| crystal | symmetry | case | functional | isotropic ¹¹B hyperfine coupling a [MHz] | axial ¹¹B hyperfine coupling b (A∥ = a + 2b) [MHz] | quadrupole coupling eQVzz/h of ¹¹B [MHz] | net spin on the atom (in its Voronoi cell) [electrons] |
|---|---|---|---|---|---|---|---|
| h-boron nitride | P63/mmc | H_i–B_N complex, at the measured lattice, charge 0, spin 1/2, about Cs symmetry, nucleus: B with 1 H at 1.38 Å, 2 N at 1.43 Å and 1 B at 1.69 Å, 1.69 Å from the atom with the most spin | DD-PBE0 on HSE06 geometries | 122 | 20.3 | 2.96 | 0.228 |